First-principles data

palladium diselenide (PdSe2) [Pa-3], Ca_{Pd} defect, 1 out of 16; r2SCAN+SOC; electronic density of states near the Fermi level (within about 0.4 eV): 0.533 states/eV per atom
Co2AgSb4 [C2/m]; PBEsol; electronic density of states near the Fermi level (within about 0.4 eV): 0.511 states/eV per atom
Mg9In2Sn [P4/mmm]; BEEF-vdW; electronic density of states near the Fermi level (within about 0.4 eV): 0.408 states/eV per atom
Au4In3Sn2Sb [P3m1]; r2SCAN; electronic density of states near the Fermi level (within about 0.4 eV): 0.363 states/eV per atom
TaMoReSe6, As_{Se} defect (next to 1 Mo and 2 Re) in a sheet, 1 out of 18; PBEsol (remark: doubtful: the moment doesn't fit the electron count, so bands are partly filled on this k-mesh); calculated widest gap in the density of states around E_F: 1.054 eV; calculated electronic gap between occupied and empty levels: 0.000 eV
Na2TiGeO5 [P4/nmm], Ga substituting for Ge, 1 in 4; r2SCAN; total spin moment m_s of the cell: 1 μ_B; largest local spin magnetic moment μ_spin: 0.112 μ_B
Ca2RuNiGe2 [P-4m2], Co_{Ru} defect, 1 out of 4; HSE06 (remark: doubtful: it includes the strain energy of another functional's geometry); substitution energy E_sub: 0.25 eV
BaSrZn2 [R3m], neutral Zn vacancy (site 2 of 2), 28-atom cell; HSE06; electronic density of states near the Fermi level (within about 0.4 eV): 0.811 states/eV per atom
AcTlSe2 [R-3m], (10-10) surface, 13.0 Å film; HSE06; electron affinity χ: 2.92 eV
Hf2ZnIn(110) surface [P4/mmm], 6.4 Å thick; MS-PBEl; electronic density of states near the Fermi level (within about 0.2 eV): 1.016 states/eV per atom
Y2Sb, thin (001)-oriented layer, ~8 Å thick, outermost Y replaced by Lu; HSE12s; calculated band gap E_g: 0.00 eV
Sr2ZnNAs(010) surface [P21/m], 8.0 Å thick; PET-MAD-S 1.6 (machine-learned potential); surface energy γ: 1.01 J m⁻²
ScHCl [R-3m], atomically thin sheet, 3-layer stack; vdW-DF-C09; electron work function: 3.89 eV
Ta3Cr [P4/mmm], (110) surface, 8.9 Å film; PBEsol; electron work function: 4.71 eV
InSn2Sb(110) surface [I-42d], 4.6 Å thick; LDA (remark: doubtful: it includes the strain energy of another functional's geometry); surface energy γ: 0.56 J m⁻²
Y4ZnPdAu2Al8 [Cm]; PBEsol; heat of formation: -0.67 eV atom⁻¹